formula & symmetry & case & method & result & observed \\
\hline
CdZnTe2 & P3m1 & (11-20)-oriented surface, 6.7 Å film & DFT (PBE) & electron affinity 3.57 eV & - \\
B1 PbS & - & - & DFT (PBE) & shear modulus (Hill average) 29.57 GPa; Young's modulus (Hill average) 74.64 GPa; elastic constant C11 122.0 GPa; elastic constant C12 17.46 GPa; elastic constant C44 19.81 GPa; Poisson's ratio (Hill average) 0.262 & shear modulus = 32.6 GPa (galena), Young's modulus = 68.95 GPa (polycrystal, resonant ultrasound spectroscopy), C11 = 126.1 GPa (rock salt, 300 K), C12 = 29.8 GPa (cubic), C44 = 25 GPa (single crystal), Poisson's ratio = 0.27 (polycrystal) \\